DFT results

Task: estimate the TM result for SrCdSi (I-4m2).
Answer: ΔH_f -0.32 eV per atom

Q: What does SCAN give for InBiO2 (P63/mmc)?
A: The ΔH_f is -1.37 eV per atom.

Q: What does SevenNet-l3i5 (machine-learned potential) give for ordered ZrTe0.5Se0.5 (Imma)?
A: The ΔH_f is -1.04 eV per atom.

Q: What does r²SCAN+D3(BJ) give for FrNa2AsSe4 (I-42m)?
A: The ΔH_f is -0.87 eV per atom.

Q: What does r²SCAN give for Sr2SnTe3 (Immm)?
A: The ΔH_f is -1.42 eV per atom.

Q: What does r²SCAN give for BeAl2Te3Se (P1)?
A: The ΔH_f is -0.63 eV per atom.

Q: What does r²SCAN give for Au3Cu2 (Immm)?
A: The ΔH_f is -0.05 eV per atom.

Task: estimate the PBEsol result for AgLaSn (P63/mmc).
Answer: ΔH_f -0.66 eV per atom

Task: estimate the LDA result for RbKPb2S3 (Cm).
Answer: ΔH_f -0.84 eV per atom

Task: estimate the BEEF-vdW result for InAsS (P21/m).
Answer: ΔH_f -0.35 eV per atom

Q: What does r²SCAN give for Nb2NiRh3Al6 (I4mm)?
A: The ΔH_f is -0.80 eV per atom.

Task: estimate the TM result for Hf2Zr3TiN6 (P-62m).
Answer: ΔH_f -1.81 eV per atom